{"formula": "Pd₃AuBi₂Sb₆", "sg": "R3̄", "case": "Sb-121 Mossbauer data", "xc": "r²SCAN", "Sb IS vs. InSb [mm/s]": -1.44, "Sb quadrupole coupling constant [mm/s]": 3.38, "principal EFG component Vzz at the Sb site [×10²¹ V/m²]": -7.70, "EFG asymmetry (Sb)": 0.91}